DFT results

Within DD-r2SCAN, Li on Al's site in alpha-Al2O3 in R-3c (net spin 0 μB at charge 0 and 1 μB at charge -1) is found to have an acceptor ionization energy (0/1−) of 1.91 eV and a transition level ε(0/1−) measured down from the CBM of 8.24 eV.